First-principles data

Crystal & Symmetry & Theory & Remark & NbMo₂Ir–NbMo₂Rh mixing energy (Ama2 endmembers as reference) [meV atom⁻¹] \\
\hline
monoclinic Nb₂Mo₄IrRh & Pm, no. 6 & BLYP & doubtful: it includes the strain energy of another functional's geometry & -1.340 \\